DFT results

## HgIn4Se9Zn2 (space group P1)
r2SCAN+rVV10 results
energy of cohesion: 3.11 eV/atom

## Co4Ni4Pd (space group I4/mmm)
r2SCAN results
energy of cohesion: 4.60 eV/atom
density of states at the Fermi level: 0.86 per eV per atom

## Be2GaAl5Si2N10 (space group P21)
r2SCAN results
energy of cohesion: 5.69 eV/atom

## N4NiWZr (space group P2/c)
r2SCAN results
energy of cohesion: 6.05 eV/atom